Computed values

FeCo5Ga4 (space group P4/mmm), (110) surface, 4.0 Å film / HSE06 (remark: doubtful) / work function Φ 4.46 eV
HfTiPd4Al2 (space group P-6m2), (11-20) surface, 10.6 Å film / r2SCAN / work function Φ 4.48 eV